DFT results

When D03 Mg3Y in Fm-3m is calculated with HSE, the calculated band gap is 0.00 eV.
We ran DSH on ZrPtSn in F-43m (-1.5% uniaxial strain along [001]) and found that its calculated band gap is 0.99 eV.
When Al7P3As3Sb in R3m is calculated with GGA-PBEsol (remark: doubtful: the gap is so narrow that the bands may be crossed or inverted), the calculated band gap is 0.09 eV.
We ran r²SCANh on K2HSI in P2_1/m and found that its calculated band gap is 4.72 eV.
We ran HSE on hafnium tantalum niobium germanide (Hf2TaNbGe2) in Immm (applied [001]–[010] shear of +1.5%) and found that its calculated band gap is 0.00 eV.
We ran HSE on TiSiO4 in Cmmm and found that its calculated band gap is 2.66 eV.
When intermetallic Pt2PdGa in P4/mmm is calculated with HISS+SOC, the calculated band gap is 0.00 eV.
We ran optB88-vdW on La3Bi6SbAs2 in C2/m (-1% biaxial strain in the (010) plane) and found that its calculated band gap is 0.00 eV.
When intermetallic Ag2Sn3 in P-3m1 (constrained to the Ag2In3 lattice) is calculated with GGA-PBEsol, the calculated band gap is 0.00 eV.
We ran r²SCAN on zirconium tungsten carbide (Zr2W2C3) in Imm2 (constrained to the Ti2W2C3 lattice) and found that its calculated band gap is 0.00 eV.
We ran HSEsol on InGa3NAs3 in Pm ((010)-plane biaxial strain: +2%) and found that its calculated band gap is 0.00 eV.
We ran LDA on infinite-layer CaCuO2 (uniaxial [110] strain of +1.5%, laterally clamped) and found that its calculated band gap is 0.00 eV. In the lab, unstrained CaCuO2 (P4/mmm) shows a band gap of 1.5 eV.
We ran r²SCAN50 on Li2ZnSiSe4 in I-4 and found that its calculated band gap is 6.14 eV.
When intermetallic Ta3NbRh4In2 in Amm2 ((010)-plane biaxial strain: +0.8%) is calculated with OFR2, the calculated band gap is 0.00 eV.
When aluminum hafnium oxide (Al2Hf2O7) in C2/m is calculated with DD-r²SCANH, the calculated band gap is 6.74 eV.
We ran HSE on lithium gadolinium platinum germanide (LiGdPtGe2) in I-4m2 and found that its calculated band gap is 0.00 eV.